Sc₆CoGa₂ (space group #189) | r2SCAN | field gradient Vzz (Co) 9.82 ×10²¹ V/m² | field gradient's asymmetry (Co) 0.00 | quadrupole coupling size (Co) 99.8 MHz | highest NQR line (Co) 21.4 MHz | field gradient Vzz (Ga) 11.0 ×10²¹ V/m² | field gradient's asymmetry (Ga) 0.00
Ti₄NbN (space group #15) | r2SCAN | field gradient Vzz (Nb) 5.73 ×10²¹ V/m² | field gradient's asymmetry (Nb) 0.14 | quadrupole coupling size (Nb) 44.3 MHz | highest NQR line (Nb) 7.37 MHz | field gradient Vzz (N) 1.34 ×10²¹ V/m² | field gradient's asymmetry (N) 0.12
YRh₂In (space group #123) | r2SCAN | field gradient Vzz (Y) -0.49 ×10²¹ V/m² | field gradient's asymmetry (Y) 0.00 | field gradient Vzz (Rh) -2.75 ×10²¹ V/m² | field gradient's asymmetry (Rh) 0.00 | field gradient Vzz (In) -4.80 ×10²¹ V/m² | field gradient's asymmetry (In) 0.00
MgHfZn₄ (space group #191) | r2SCAN | field gradient Vzz (Mg) -1.80 ×10²¹ V/m² | field gradient's asymmetry (Mg) 0.00 | quadrupole coupling size (Mg) 8.68 MHz | highest NQR line (Mg) 2.61 MHz | field gradient Vzz (Hf) -5.82 ×10²¹ V/m² | field gradient's asymmetry (Hf) 0.00